Simulation summary

## W2AuAl5 [P4/mmm]
RPBE results
theoretical E_gap: 0.0 eV

## Cd5Se2Te3 [R3m]
GGA-PBE results
formation enthalpy: -0.5 eV per atom

## SnSi2CGe2 [P3m1]
revPBE results
theoretical E_gap: 0.0 eV

## Sc2InN3 [I4/mmm]
PET-MAD-S 1.6 (machine-learned potential) results
formation enthalpy: -1.4 eV per atom